| compound | space group | system | theory | result |
|---|---|---|---|---|
| C1 Si1 | P6$_{3}$mc, no. 186 | V on Si's site at the C core of the basal 30° Shockley partial, 4H polytype, Burgers vector 1/3⟨1-100⟩, line along ⟨11-20⟩, glide plane (0001), core structure: glide set, with its core atoms paired along the line, one defect per 12.3 Å of line | r²SCAN | distance from V to its nearest atom (in the bulk, charge 0) 1.96 Å; Löwdin charge of V (in the bulk, charge 0) 1.13 e; Hirshfeld moment of V (in the bulk, charge 0) 0.92 μB; relaxation volume (in the bulk, charge 0) 3.9 Å³ |
| Cu | Fm$\bar{3}$m, no. 225 | V on Cu's site at the 1/2⟨110⟩ edge dislocation, b = 1/2⟨110⟩, ξ ∥ ⟨112⟩, (111) glide plane, defect repeated periodically every 8.7 Å along the line | PBEsol | distance from V to its nearest atom (in the bulk) 2.54 Å; Löwdin charge of V (in the bulk) -0.10 e; Hirshfeld moment of V (in the bulk) 1.07 μB |